r2SCAN+rVV10 with HSE06 band edges run on rhombohedral Bi₂Se₃, Re at the Bi position (ReBi), Δμi = 0 for all elements, relative to the elemental phases (remark: not checked against measurements) finished: midgap formation energy = 1.67 eV, most stable charge state with the Fermi level at midgap = 1 e
r2SCAN with HSE06 band edges run on alpha-Ga₂O₃, Li at the Ga position (LiGa), Δμi = 0 for all elements, relative to the elemental phases (remark: not checked against measurements) finished: midgap formation energy = 2.52 eV, most stable charge state with the Fermi level at midgap = -2 e
rev-vdW-DF2 with HSE06 band edges run on monoclinic Al7 B1 N8 (space group Cm), Ni at the B position (NiB), atomically ordered alloy, each species in equilibrium with its pure elemental phase (remark: not converged with the cell's size; not checked against measurements) finished: midgap formation energy = 2.48 eV, most stable charge state with the Fermi level at midgap = -1 e
r2SCAN with HSE06 band edges run on alpha-TeO2 (space group P41212), Cd on Te's site, with the pure elements as reservoirs (remark: not checked against measurements) finished: midgap formation energy = 0.07 eV, most stable charge state with the Fermi level at midgap = -2 e
r2SCAN with HSE06 band edges run on rhombohedral perovskite LaAlO₃, Zn at an interstitial site (Znᵢ), Δμi = 0 for all elements, relative to the elemental phases (remark: a lower state may be missing; not checked against measurements) finished: midgap formation energy = 5.62 eV, most stable charge state with the Fermi level at midgap = 2 e
r2SCAN with HSE06 band edges run on cubic Mg1 Se8 Zn7 (space group F4̄3m), Cd at the Mg position (CdMg), atomically ordered alloy, each species in equilibrium with its pure elemental phase (remark: not checked against measurements) finished: midgap formation energy = 1.48 eV, most stable charge state with the Fermi level at midgap = 0.00 e
HSE06 hybrid DFT run on cubic Cd1 Mg3 Te4 (space group P4̄3m), Pt at the Cd position (PtCd), atomically ordered alloy, each species in equilibrium with its pure elemental phase (remark: a hybrid suits this metal reservoir poorly; not checked against measurements) finished: midgap formation energy = 2.22 eV, most stable charge state with the Fermi level at midgap = 0.00 e, E_form at the VBM (q = +1) = 1.65 eV, E_form at the VBM (q = 0) = 2.22 eV, E_form at the VBM (q = -1) = 3.77 eV, E_form at the VBM (q = -2) = 6.16 eV
rev-vdW-DF2 with HSE06 band edges run on cubic Al3 As4 In1 (space group P4̄3m), Li at the Al position (LiAl), atomically ordered alloy, each species in equilibrium with its pure elemental phase (remark: not checked against measurements) finished: midgap formation energy = 0.90 eV, most stable charge state with the Fermi level at midgap = -2 e
r2SCAN with HSE06 band edges run on rhombohedral O6 Pb2 Ti1 Zr1 (space group R3m), Fe at an interstitial site (Feᵢ), Δμi = 0 for all elements, relative to the elemental phases (remark: a lower state may be missing; not checked against measurements) finished: midgap formation energy = 0.88 eV, most stable charge state with the Fermi level at midgap = 3 e
rev-vdW-DF2 with HSE06 band edges run on Zn4SeS3 (space group P-43m), As on S's site, an ordered alloy, with the pure elements as reservoirs (remark: not checked against measurements) finished: midgap formation energy = 2.14 eV, most stable charge state with the Fermi level at midgap = -1 e
r2SCAN+rVV10 with HSE06 band edges run on stibnite Sb2S3 (space group Pnma), N on S's site, on the 4c site with 3 Sb neighbours at a mean 2.75 Å, with the pure elements as reservoirs (remark: a lower state may be missing; not checked against measurements) finished: midgap formation energy = 1.96 eV, most stable charge state with the Fermi level at midgap = -1 e
rev-vdW-DF2 with HSE06 band edges run on cubic Al8 As7 Sb1 (space group F4̄3m), Mg at the Al position (MgAl), ordered alloy, 16e site, 3 As + 1 Sb neighbours at a mean 2.49 Å, pure elements as reservoirs (remark: not checked against measurements) finished: midgap formation energy = 0.57 eV, most stable charge state with the Fermi level at midgap = -1 e
r2SCAN with HSE06 band edges run on InAl3P4 (space group P-43m), vanadium (V, which isn't a vacancy) on In's site, an ordered alloy, with the pure elements as reservoirs (remark: not checked against measurements) finished: midgap formation energy = 0.39 eV, most stable charge state with the Fermi level at midgap = 0.00 e
HSE06 hybrid DFT run on rhombohedral BaTiO₃, Rh at the Ti position (RhTi), Δμi = 0 for all elements, relative to the elemental phases (remark: a hybrid suits this metal reservoir poorly; not checked against measurements) finished: midgap formation energy = 7.33 eV, most stable charge state with the Fermi level at midgap = -1 e, E_form at the VBM (q = +2) = 6.16 eV, E_form at the VBM (q = +1) = 6.79 eV, E_form at the VBM (q = 0) = 7.97 eV, E_form at the VBM (q = -1) = 9.41 eV
HSE06 hybrid DFT run on galena (PbS), N at the S position (NS), Δμi = 0 for all elements, relative to the elemental phases (remark: not checked against measurements) finished: midgap formation energy = 3.41 eV, most stable charge state with the Fermi level at midgap = -1 e, E_form at the VBM (q = -1) = 3.82 eV
rev-vdW-DF2 with HSE06 band edges run on tetragonal Al1 In1 P2 (space group P4̄m2), Be at the In position (BeIn), Δμi = 0 for all elements, relative to the elemental phases (remark: not checked against measurements) finished: midgap formation energy = -0.21 eV, most stable charge state with the Fermi level at midgap = -1 e
HSE06 hybrid DFT run on HfSiO4 (space group I41/amd), Er on Si's site, with the pure elements as reservoirs (remark: the guest's 4f shell is frozen; not checked against measurements) finished: midgap formation energy = 2.96 eV, most stable charge state with the Fermi level at midgap = -1 e, E_form at the VBM (q = 0) = 4.94 eV, E_form at the VBM (q = -1) = 6.58 eV
r2SCAN+rVV10 with HSE06 band edges run on cubic Al4 As1 Sb3 (space group P4̄3m), Rh at the Al position (RhAl), atomically ordered alloy, each species in equilibrium with its pure elemental phase (remark: a lower state may be missing; not checked against measurements) finished: midgap formation energy = 1.79 eV, most stable charge state with the Fermi level at midgap = 0.00 e
r2SCAN+rVV10 with HSE06 band edges run on cubic Te1 Zn1 (space group F4̄3m), Pb at the Zn position (PbZn), Δμi = 0 for all elements, relative to the elemental phases (remark: not checked against measurements) finished: midgap formation energy = 1.59 eV, most stable charge state with the Fermi level at midgap = 0.00 e
rev-vdW-DF2 with HSE06 band edges run on cubic Mg1 Se4 Zn3 (space group P4̄3m), Re at the Zn position (ReZn), atomically ordered alloy, each species in equilibrium with its pure elemental phase (remark: not checked against measurements) finished: midgap formation energy = 4.55 eV, most stable charge state with the Fermi level at midgap = 1 e
rev-vdW-DF2 with HSE06 band edges run on rhombohedral Ga1 In1 O4 Zn1 (space group R3m), Co at the In position (CoIn), Δμi = 0 for all elements, relative to the elemental phases (remark: not checked against measurements) finished: midgap formation energy = 1.93 eV, most stable charge state with the Fermi level at midgap = 0.00 e
r2SCAN+rVV10 with HSE06 band edges run on tetragonal Al1 Ga1 Sb2 (space group P4̄m2), Pd at the Ga position (PdGa), atomically ordered alloy, each species in equilibrium with its pure elemental phase (remark: a lower state may be missing; not checked against measurements) finished: midgap formation energy = 1.54 eV, most stable charge state with the Fermi level at midgap = -1 e
r2SCAN with HSE06 band edges run on cubic Al3 Ga1 P4 (space group P4̄3m), Pd at an interstitial site (Pdᵢ), atomically ordered alloy, each species in equilibrium with its pure elemental phase (remark: a lower state may be missing; not checked against measurements) finished: midgap formation energy = 0.87 eV, most stable charge state with the Fermi level at midgap = 0.00 e
rev-vdW-DF2 with HSE06 band edges run on BiSbTe3 (space group P2/m, No. 10), Al on the Bi site, an ordered alloy, with the pure elements as reservoirs (remark: an unsure finite-size correction; not checked against measurements) finished: midgap formation energy = -0.25 eV, most stable charge state with the Fermi level at midgap = 0.00 e
r2SCAN+rVV10 with HSE06 band edges run on tetragonal Mg1 Se2 Zn1 (space group P4̄m2), In at the Mg position (InMg), atomically ordered alloy, each species in equilibrium with its pure elemental phase (remark: not checked against measurements) finished: midgap formation energy = 1.44 eV, most stable charge state with the Fermi level at midgap = 1 e
HSE06 hybrid DFT run on orthorhombic GeSe, Nb at the Ge position (NbGe), Δμi = 0 for all elements, relative to the elemental phases (remark: a hybrid suits this metal reservoir poorly; not checked against measurements) finished: midgap formation energy = 0.03 eV, most stable charge state with the Fermi level at midgap = 0.00 e, E_form at the VBM (q = +2) = -0.56 eV, E_form at the VBM (q = +1) = -0.45 eV, E_form at the VBM (q = 0) = 0.03 eV, E_form at the VBM (q = -1) = 1.26 eV
r2SCAN with HSE06 band edges run on cubic SrTiO₃, Li at an interstitial site (Liᵢ), Δμi = 0 for all elements, relative to the elemental phases (remark: a lower state may be missing; not checked against measurements) finished: midgap formation energy = -0.70 eV, most stable charge state with the Fermi level at midgap = 1 e
HSE06 hybrid DFT run on α-Bi₂Te₃, Br at the Te position (BrTe), 3a site, 6-fold coordinated by Bi, average neighbour distance 3.27 Å, with elemental reservoirs (remark: not checked against measurements) finished: midgap formation energy = -0.67 eV, most stable charge state with the Fermi level at midgap = 1 e, E_form at the VBM (q = +1) = -1.10 eV
rev-vdW-DF2 with HSE06 band edges run on Dy2O3 (space group Ia-3), Cu on Dy's site, on the 8a site with 6 O neighbours at a mean 2.28 Å, with the pure elements as reservoirs (remark: the guest's 4f shell is frozen; not checked against measurements) finished: midgap formation energy = 8.80 eV, most stable charge state with the Fermi level at midgap = -1 e
rev-vdW-DF2 with HSE06 band edges run on luzonite-type Ga₃AlAs₄, Si at the Ga position (SiGa), atomically ordered alloy, each species in equilibrium with its pure elemental phase (remark: not checked against measurements) finished: midgap formation energy = 0.88 eV, most stable charge state with the Fermi level at midgap = 1 e
r2SCAN with HSE06 band edges run on cubic Al1 As8 Ga7 (space group F4̄3m), C at the As position (CAs), ordered alloy, 16e site, 1 Al + 3 Ga neighbours at a mean 2.45 Å, pure elements as reservoirs (remark: not checked against measurements) finished: midgap formation energy = 2.23 eV, most stable charge state with the Fermi level at midgap = -1 e
HSE06 hybrid DFT run on ferroelectric SrBi₂Ta₂O₉, Mn at the Sr position (MnSr), Δμi = 0 for all elements, relative to the elemental phases (remark: a hybrid suits this metal reservoir poorly; not checked against measurements) finished: midgap formation energy = 3.13 eV, most stable charge state with the Fermi level at midgap = 0.00 e, E_form at the VBM (q = +3) = 0.41 eV, E_form at the VBM (q = +2) = 0.88 eV, E_form at the VBM (q = +1) = 1.53 eV, E_form at the VBM (q = 0) = 3.13 eV